compound	space group	case	method	remark	result
ordered In₀.₅Ga₀.₂₅Al₀.₂₅P₀.₂₅As₀.₇₅	Fmm2	-	r²SCAN	-	directionally averaged hole effective mass (harmonic mean) 0.159 m_0; mixing enthalpy with respect to Pmm2 In$_{3}$AlPAs$_{3}$ and Pmm2 Ga$_{3}$AlPAs$_{3}$ 8.043 meV per atom
AlGa$_{3}$As$_{4}$	#42	-	r²SCAN+rVV10	-	directionally averaged hole effective mass (harmonic mean) 0.164 m_0
Al$_{2}$SrAs$_{2}$	#194	-	r²SCAN	-	directionally averaged hole effective mass (harmonic mean) 0.187 m_0
SnZn$_{4}$Ge$_{3}$N$_{8}$	#1	-	r²SCAN	-	directionally averaged hole effective mass (harmonic mean) 0.496 m_0; mixing enthalpy with respect to Pna21 ZnGeN$_{2}$ and Pna21 ZnSnN$_{2}$ 11.37 meV per atom
CsKNa2Te2	P-3m1	-	WC	-	directionally averaged hole effective mass (harmonic mean) 0.671 m_0
wurtzite AlN	P63mc	-	LDA	-	directionally averaged hole effective mass (harmonic mean) 0.679 m_0
tetragonal BiOCl	P4/nmm	sheet, 2 layers	rSCAN	-	directionally averaged hole effective mass (harmonic mean) 0.712 m_0
Bi$_{2}$Sb$_{2}$S$_{3}$Se$_{3}$	#26	nanosheet, 2 layers thick	HSE06+D3(BJ)	doubtful	directionally averaged hole effective mass (harmonic mean) 1.152 m_0
M-fergusonite NbLuO$_{4}$	-	-	r²SCAN	-	directionally averaged hole effective mass (harmonic mean) 1.814 m_0
Cu$_{2}$K$_{2}$SiC$_{3}$	#107	-	MS2	-	directionally averaged hole effective mass (harmonic mean) 1.042 m_0
Al$_{5}$N$_{3}$As$_{2}$	#5	-	GGA-PBEsol	-	directionally averaged hole effective mass (harmonic mean) 1.117 m_0
In$_{2}$MgSiO$_{6}$	#87	-	GGA-PBEsol	doubtful	directionally averaged hole effective mass (harmonic mean) 2.384 m_0
Pb$_{3}$TeSeBr$_{2}$	#2	-	GGA-PBEsol	doubtful	directionally averaged hole effective mass (harmonic mean) 0.467 m_0
W$_{2}$S$_{3}$Se	#8	-	r²SCAN+rVV10	-	directionally averaged hole effective mass (harmonic mean) 0.705 m_0
In$_{2}$K$_{3}$Br$_{5}$	#139	-	GGA-PBEsol	-	directionally averaged hole effective mass (harmonic mean) 0.377 m_0; Voigt–Reuss–Hill shear modulus 7.36 GPa; Young's modulus (Voigt–Reuss–Hill average) 19.38 GPa; second-order elastic constant C$_{11}$ 27.42 GPa; second-order elastic constant C$_{12}$ 19.33 GPa
CrSnInF$_{6}$	#143	-	vdW-DF	doubtful	directionally averaged hole effective mass (harmonic mean) 6.240 m_0
Al$_{3}$InSb$_{2}$As$_{2}$	#1	-	HSE	-	directionally averaged hole effective mass (harmonic mean) 0.198 m_0; mixing enthalpy with respect to Cm InAl$_{3}$Sb$_{4}$ and Cm InAl$_{3}$As$_{4}$ 33.13 meV per atom
KCs$_{3}$H$_{4}$S$_{2}$Se$_{2}$	#1	-	GGA-PBEsol	-	directionally averaged hole effective mass (harmonic mean) 0.937 m_0; median optical transition energy E$_{med}$ 7.349 eV; mixing enthalpy with respect to P$\bar{1}$ Cs$_{2}$H$_{2}$SSe and P$\bar{1}$ K$_{2}$H$_{2}$SSe 10.22 meV per atom
CaLaAgTe3	P21/m	-	GGA-PBEsol	-	directionally averaged hole effective mass (harmonic mean) 0.364 m_0; Voigt–Reuss–Hill shear modulus 21.70 GPa; Young's modulus (Voigt–Reuss–Hill average) 55.10 GPa; Voigt-Reuss-Hill Poisson ratio ν$_{VRH}$ 0.270; polycrystalline P-wave velocity 3.347 km/s
HgVO3	P-1	-	HSE06+D3(BJ)	doubtful	directionally averaged hole effective mass (harmonic mean) 0.819 m_0
CoTeMoO$_{6}$	#18	nanosheet, 2 layers thick	HISS	not the ground state	directionally averaged hole effective mass (harmonic mean) 4.403 m_0; largest local magnetic moment (spin contribution) 2.725 μB
Sn$_{2}$SrBaF$_{12}$	#166	-	r²SCAN	doubtful	directionally averaged hole effective mass (harmonic mean) 3.217 m_0
Zn$_{2}$PCl	#122	-	GGA-PBEsol	-	directionally averaged hole effective mass (harmonic mean) 0.829 m_0; Voigt–Reuss–Hill shear modulus 18.10 GPa; Young's modulus (Voigt–Reuss–Hill average) 48.44 GPa; second-order elastic constant C$_{11}$ 59.44 GPa; second-order elastic constant C$_{12}$ 44.85 GPa; second-order elastic constant C$_{13}$ 40.87 GPa
AuScBaS$_{3}$	#11	-	r²SCAN	doubtful: the gap is so narrow that the bands may be inverted	directionally averaged hole effective mass (harmonic mean) 0.547 m_0
InCaClBr$_{2}$	#63	-	GGA-PBEsol	-	directionally averaged hole effective mass (harmonic mean) 1.174 m_0; Voigt–Reuss–Hill shear modulus 10.21 GPa; Young's modulus (Voigt–Reuss–Hill average) 26.67 GPa; Voigt-Reuss-Hill Poisson ratio ν$_{VRH}$ 0.306; polycrystalline P-wave velocity 3.060 km/s
CdPb$_{3}$SSe$_{3}$	#44	nanosheet, 1L	optB88-vdW	-	directionally averaged hole effective mass (harmonic mean) 0.383 m_0
ReVMo$_{2}$Te$_{8}$	#44	-	r²SCAN+rVV10	-	directionally averaged hole effective mass (harmonic mean) 1.843 m_0
GaCrSe$_{3}$	#36	-	vdW-DF2	-	directionally averaged hole effective mass (harmonic mean) 0.560 m_0; largest local magnetic moment (spin contribution) 2.983 μB
VGe$_{3}$O$_{8}$	#71	-	r²SCAN	doubtful	directionally averaged hole effective mass (harmonic mean) 2.784 m_0
CuKSiC	#99	-	v2-sregTM	-	directionally averaged hole effective mass (harmonic mean) 0.852 m_0
ordered Ba₀.₅Sr₀.₅LaNSe	Pc	-	r²SCAN	-	directionally averaged hole effective mass (harmonic mean) 1.662 m_0; mixing enthalpy with respect to Pca21 BaLaNSe and Pca21 SrLaNSe 12.54 meV per atom
SnHf$_{3}$S$_{8}$	#10	nanosheet, 1L	HLE16	-	directionally averaged hole effective mass (harmonic mean) 0.456 m_0